DFT results

Q: What does r2SCAN shifted to the HSE06 gap give for Ag1 F8 Na2 Rb1 (P-1)?
A: The refractive index at 589 nm nearly normal to the ac plane is 1.68, the refractive index at 14° from [001] at a wavelength of 589 nm is 1.74 and the refractive index for 589 nm light polarised at an angle of 20° to the a-axis is 1.84.

Q: What does DFT (r2SCAN) give for Au2 Cu6 Rh1 (Amm2)?
A: The J_s is 0.041 T and the spin polarization at the Fermi level is -8 %.